First-principles data

When MnCuGe [F-43m] is calculated with DFT (r2SCAN), the net spin moment is 1.33 Bohr magnetons per atom.